Calculated properties

| crystal | system | theory | remark | result |
|---|---|---|---|---|
| amorphous SiO2 after drying, with exposed, strained Si and a free OH coverage of 1.4 per nm² | reaction O-H* + RuCp2 → O-Ru(C5H5)* + CpH (RuCp2 = bis(cyclopentadienyl)ruthenium), 1.45 nm² cell, gas at 10 Pa | transition-state theory on r2SCAN+rVV10 | this method missed its lab check on sticking probabilities; one patch of a glass that a learned potential made; the slab has a lower form | log10 of the net rate per site in s⁻¹, ignoring competing reactions (150 °C) -18.9; log10 of the net rate per site in s⁻¹, ignoring competing reactions (250 °C) -14.5; log10 of the net rate per site in s⁻¹, ignoring competing reactions (350 °C) -11.4; log10 of the net rate per site in s⁻¹, ignoring competing reactions (450 °C) -9.3 |
| clean TiN(100) | reaction [C2H5S]* + Ru(EtCp)2 → EtCp* + [C2H5S]Ru(EtCp) (Ru(EtCp)2 = bis(ethylcyclopentadienyl)ruthenium) at a full inhibitor layer of diethyl sulfide (bound by Et2S → C2H5S* + C2H5*; 2.2 per nm²), 1.78 nm² cell | optB88-vdW//r2SCAN+rVV10 | not checked against measurements; an unconfirmed saddle | transition-state energy (relative to the separated reactants) 0.51 eV; activation barrier (from the adsorbed state) 1.58 eV |
| clean W(110) | reaction [C3H5O]* + MoCl5 → Cl* + [C3H5O]MoCl4 at a full inhibitor layer of acetone (bound by acetone → C3H5O* + ½ H2; 4.7 per nm²), 1.48 nm² cell, gas at 10 Pa | transition-state theory on optB88-vdW//r2SCAN+rVV10 | not checked against measurements; each molecule is taken to wait as the bound ion; from a constrained structure, not a true saddle; the adsorbed precursor is ionized, so this holds only at about one per cell; the top may be a constrained point on the way into the layer; with estimated vibrations | Arrhenius activation energy of the reaction from the adsorbed state (400 °C) 1.47 eV; log10 of the rate constant of the reaction from the adsorbed state in s⁻¹ (400 °C) 1.2 |
| clean Ru(0001) | MoO2Cl2 adsorbed on a full inhibitor layer of butanal (bound by butanal → C4H7O* + ½ H2; 3.8 per nm²), 1.57 nm² cell | rev-vdW-DF2//r2SCAN+rVV10 | not checked against measurements | molecular adsorption energy (negative if bound) -1.21 eV |